Simulation summary

AgCuIn2Te4 (I-4), electrons
functional: HSE06+SOC
Seebeck coefficient at 600 K and a carrier concentration of 1e+18 cm⁻³: -272 uV/K
Seebeck coefficient at 600 K and a carrier concentration of 1e+19 cm⁻³: -116 uV/K
Seebeck coefficient at 600 K and a carrier concentration of 1e+20 cm⁻³: -78 uV/K

Ag2Ga2Te3S (C2, No. 5), holes
functional: HSE06+SOC
Seebeck coefficient at 600 K and a carrier concentration of 1e+18 cm⁻³: 539 uV/K
Seebeck coefficient at 600 K and a carrier concentration of 1e+19 cm⁻³: 347 uV/K
Seebeck coefficient at 600 K and a carrier concentration of 1e+20 cm⁻³: 189 uV/K
Seebeck coefficient at 600 K and a carrier concentration of 1e+21 cm⁻³: 85 uV/K

Pb2O3 (P21/c), holes
functional: r2SCAN+SOC
remark: The undoped crystal's own electrons and holes change the coefficient by 10 μV/K or more up to 10¹⁸ per cm³ at 900 K, and the second set's often at heavier doping and lower temperature too. Those values hang on the gap, and on giving electrons and holes the same relaxation time. r2SCAN usually makes a gap too narrow. HSE06 gives these bands a gap of 1.97 eV
Seebeck coefficient at 600 K and a carrier concentration of 1e+18 cm⁻³: 740 uV/K
Seebeck coefficient at 600 K and a carrier concentration of 1e+19 cm⁻³: 542 uV/K
Seebeck coefficient at 600 K and a carrier concentration of 1e+20 cm⁻³: 344 uV/K
Seebeck coefficient at 600 K and a carrier concentration of 1e+21 cm⁻³: 155 uV/K

NaBeSb (P63/mmc), electrons
functional: HSE06+SOC
Seebeck coefficient at 600 K and a carrier concentration of 1e+18 cm⁻³: -674 uV/K
Seebeck coefficient at 600 K and a carrier concentration of 1e+19 cm⁻³: -476 uV/K
Seebeck coefficient at 600 K and a carrier concentration of 1e+20 cm⁻³: -282 uV/K
Seebeck coefficient at 600 K and a carrier concentration of 1e+21 cm⁻³: -120 uV/K

MgAu2F8 (P2_1/c, No. 14), holes
functional: HSE06+SOC
remark: The holes are so heavy that they may hop rather than move in bands, which the calculation assumes
Seebeck coefficient at 600 K and a carrier concentration of 1e+18 cm⁻³: 842 uV/K
Seebeck coefficient at 600 K and a carrier concentration of 1e+19 cm⁻³: 644 uV/K
Seebeck coefficient at 600 K and a carrier concentration of 1e+20 cm⁻³: 445 uV/K
Seebeck coefficient at 600 K and a carrier concentration of 1e+21 cm⁻³: 246 uV/K

chalcopyrite silver aluminium sulfide (I-42d, No. 122), holes
functional: HSE06+SOC
Seebeck coefficient at 600 K and a carrier concentration of 1e+18 cm⁻³: 799 uV/K
Seebeck coefficient at 600 K and a carrier concentration of 1e+19 cm⁻³: 600 uV/K
Seebeck coefficient at 600 K and a carrier concentration of 1e+20 cm⁻³: 402 uV/K
Seebeck coefficient at 600 K and a carrier concentration of 1e+21 cm⁻³: 202 uV/K

Y4Zr3O12 (P-1, No. 2), holes
functional: r2SCAN+SOC
Seebeck coefficient at 600 K and a carrier concentration of 1e+18 cm⁻³: 801 uV/K
Seebeck coefficient at 600 K and a carrier concentration of 1e+19 cm⁻³: 602 uV/K
Seebeck coefficient at 600 K and a carrier concentration of 1e+20 cm⁻³: 404 uV/K
Seebeck coefficient at 600 K and a carrier concentration of 1e+21 cm⁻³: 210 uV/K

LaYCu2O2Se2 (P4mm, No. 99), holes
functional: HSE06+SOC
Seebeck coefficient at 600 K and a carrier concentration of 1e+18 cm⁻³: 621 uV/K
Seebeck coefficient at 600 K and a carrier concentration of 1e+19 cm⁻³: 425 uV/K
Seebeck coefficient at 600 K and a carrier concentration of 1e+20 cm⁻³: 243 uV/K
Seebeck coefficient at 600 K and a carrier concentration of 1e+21 cm⁻³: 102 uV/K

Ba3In2O5Cl2 (I4/mmm, No. 139), n-type conduction
functional: r2SCAN+SOC
Seebeck coefficient at 600 K and a carrier concentration of 1e+18 cm⁻³: -460 uV/K
Seebeck coefficient at 600 K and a carrier concentration of 1e+19 cm⁻³: -267 uV/K
Seebeck coefficient at 600 K and a carrier concentration of 1e+20 cm⁻³: -102 uV/K

Pb4TiO6 (Cc, No. 9), holes
functional: r2SCAN+SOC
Seebeck coefficient at 600 K and a carrier concentration of 1e+18 cm⁻³: 728 uV/K
Seebeck coefficient at 600 K and a carrier concentration of 1e+19 cm⁻³: 530 uV/K
Seebeck coefficient at 600 K and a carrier concentration of 1e+20 cm⁻³: 331 uV/K
Seebeck coefficient at 600 K and a carrier concentration of 1e+21 cm⁻³: 130 uV/K

CdAlSbS (R3m, No. 160), holes
functional: r2SCAN+SOC
remark: The undoped crystal's own electrons and holes change the coefficient by 10 μV/K or more up to 10¹⁸ per cm³ at 600 K and up to 10¹⁹ at 900 K, and the second set's often at heavier doping and lower temperature too. Those values hang on the gap, and on giving electrons and holes the same relaxation time. r2SCAN usually makes a gap too narrow. HSE06 gives these bands a gap of 0.83 eV
Seebeck coefficient at 600 K and a carrier concentration of 1e+18 cm⁻³: 464 uV/K
Seebeck coefficient at 600 K and a carrier concentration of 1e+19 cm⁻³: 294 uV/K
Seebeck coefficient at 600 K and a carrier concentration of 1e+20 cm⁻³: 132 uV/K
Seebeck coefficient at 600 K and a carrier concentration of 1e+21 cm⁻³: 55 uV/K

strontium metasilicate (SrSiO3) (Pm-3m, No. 221), n-type conduction
functional: r2SCAN+SOC
Seebeck coefficient at 600 K and a carrier concentration of 1e+18 cm⁻³: -444 uV/K
Seebeck coefficient at 600 K and a carrier concentration of 1e+19 cm⁻³: -251 uV/K
Seebeck coefficient at 600 K and a carrier concentration of 1e+20 cm⁻³: -91 uV/K

Ta3S2 (Aem2, No. 39), holes
functional: r2SCAN+SOC
remark: The undoped crystal's own electrons and holes change the coefficient by 10 μV/K or more up to 10²⁰ per cm³ at 300 K, up to 10²⁰ at 600 K and up to 10²¹ at 900 K, and the second set's often at heavier doping and lower temperature too. Those values hang on the overlap, and on giving electrons and holes the same relaxation time. r2SCAN can close a real gap. HSE06 gives these bands no gap
Seebeck coefficient at 600 K and a carrier concentration of 1e+18 cm⁻³: 8 uV/K
Seebeck coefficient at 600 K and a carrier concentration of 1e+19 cm⁻³: 10 uV/K
Seebeck coefficient at 600 K and a carrier concentration of 1e+20 cm⁻³: 36 uV/K
Seebeck coefficient at 600 K and a carrier concentration of 1e+21 cm⁻³: 62 uV/K

BaInTaO5 (C2/c), holes
functional: HSE06+SOC
Seebeck coefficient at 600 K and a carrier concentration of 1e+18 cm⁻³: 752 uV/K
Seebeck coefficient at 600 K and a carrier concentration of 1e+19 cm⁻³: 554 uV/K
Seebeck coefficient at 600 K and a carrier concentration of 1e+20 cm⁻³: 356 uV/K
Seebeck coefficient at 600 K and a carrier concentration of 1e+21 cm⁻³: 158 uV/K

Al2SnS4 (Cccm, No. 66), holes
functional: r2SCAN+SOC
Seebeck coefficient at 600 K and a carrier concentration of 1e+18 cm⁻³: 563 uV/K
Seebeck coefficient at 600 K and a carrier concentration of 1e+19 cm⁻³: 369 uV/K
Seebeck coefficient at 600 K and a carrier concentration of 1e+20 cm⁻³: 204 uV/K
Seebeck coefficient at 600 K and a carrier concentration of 1e+21 cm⁻³: 75 uV/K

Cd2Sn2Sb3P (C2), electrons
functional: HSE06+SOC
Seebeck coefficient at 600 K and a carrier concentration of 1e+18 cm⁻³: -175 uV/K
Seebeck coefficient at 600 K and a carrier concentration of 1e+19 cm⁻³: -84 uV/K